Calculated properties

[DFT (r2SCAN)] low-density amorphous InGaZnO4 (5.53 g/cm³), O atom (bonded to 1 In and 2 Ga at 1.83 to 2.16 Å), no defects, quench #4 (remark: such values missed their lab check; a learned potential made the glass): quadrupole coupling C_Q of ¹⁷O = 3.84 MHz, field-gradient asymmetry η = 0.85